First-principles data

| formula | symmetry | functional | remark | E<sub>form</sub> [eV atom⁻¹] |
|---|---|---|---|---|
| FeGa<sub>2</sub>Zr<sub>2</sub> | P4/mbm, no. 127 | PBEsol | - | -0.45 |
| Ti6Ga2C | P4/mmm | rev-vdW-DF2 | doubtful: it includes the strain energy of another functional's geometry | -0.51 |